{"formula": "CdZnZrSc", "sg": "I4/mmm", "xc": "WC", "calculated band gap [eV]": 0.00}
{"formula": "Co3ZrB", "sg": "Pm-3m", "case": "on the lattice of ZrRh3B", "xc": "PBEsol", "calculated band gap [eV]": 0.00}
{"formula": "GaIn2Ag3O6", "sg": "C2/m", "xc": "HSE06", "calculated band gap [eV]": 1.74}
{"formula": "Al5GaSb6", "sg": "C222", "xc": "HSE06", "calculated band gap [eV]": 1.55}
{"formula": "AuKP2", "sg": "Cm", "xc": "PBEsol+D3(BJ)", "calculated band gap [eV]": 0.23}
{"formula": "InTlSr2Br6", "sg": "R3", "xc": "HSE06", "calculated band gap [eV]": 4.39}
{"formula": "B2 ZrRh", "observed": "ZrRh (phase not stated): band gap = 0 eV (a metal, no gap)", "xc": "r2SCAN", "calculated band gap [eV]": 0.00}
{"formula": "BaAu2Ga2", "sg": "I4/mmm", "xc": "HSE12", "calculated band gap [eV]": 0.00}
{"formula": "ScLaRb2S4", "sg": "P2/m", "xc": "HSE06", "calculated band gap [eV]": 3.00}
{"formula": "PbCaBa2Se4", "sg": "P2/m", "xc": "RS-DDH", "calculated band gap [eV]": 2.96}
{"formula": "HfVI6", "sg": "C2/m", "case": "-0.75% biaxial strain in the (0001) plane", "xc": "GW (G0W0 from r2SCAN)", "calculated band gap [eV]": 1.99}
{"formula": "strontium gallate (SrGa2O4)", "sg": "C2", "case": "on the lattice of SrAl2O4", "observed": "unstrained SrGa2O4 (phase not stated): optical gap = 4.7 eV (optical absorption)", "xc": "HSE06", "calculated band gap [eV]": 4.92}
{"formula": "AgTlSe2", "sg": "R-3m", "case": "+1.2% biaxial strain in the (11-20) plane", "observed": "unstrained AgTlSe2 (phase not stated): band gap = 0.7 eV", "xc": "PBEsol", "calculated band gap [eV]": 0.00}
{"formula": "ThCr2Si2-type Ni2LaAs2", "case": "-0.75% biaxial strain in the (001) plane", "xc": "WC", "calculated band gap [eV]": 0.00}
{"formula": "SnZnCu2SeTe3", "sg": "Cm", "case": "+3% biaxial strain in the (001) plane, other dimensions held", "xc": "HSE06", "remark": "doubtful", "calculated band gap [eV]": 0.45}
{"formula": "Nb3SeTe8", "sg": "C2/m", "case": "+2.25% shear strain between [100] and [010]", "xc": "r2SCAN+D3(BJ)", "calculated band gap [eV]": 0.00}
{"formula": "CuAgBa2Te2F2", "sg": "P-4m2", "case": "at 3 GPa", "xc": "HSE06", "calculated band gap [eV]": 2.30}
{"formula": "Ni2VSi2", "sg": "I4/mmm", "xc": "optB86b-vdW", "calculated band gap [eV]": 0.00}
{"formula": "GaCoIr2", "sg": "P4/mmm", "xc": "HSE06", "remark": "not the ground state", "calculated band gap [eV]": 0.00}
{"formula": "Ag2Y2Se3S", "sg": "Cm", "case": "at 2 GPa", "xc": "mBEEF", "calculated band gap [eV]": 2.29}
{"formula": "Sn5GeSi4C2", "sg": "Cm", "case": "-2% biaxial strain in the (001) plane", "xc": "HSEsol", "calculated band gap [eV]": 0.00}
{"formula": "ZrMg2GeN4", "sg": "Pmn21", "xc": "mBJ", "calculated band gap [eV]": 4.00}
{"formula": "SrBaLi2Sb2", "sg": "P-3m1", "xc": "HSEsol+SOC", "calculated band gap [eV]": 0.88}
{"formula": "SnCs2Cl4Br2", "sg": "C2/m", "xc": "HSE06", "calculated band gap [eV]": 3.36}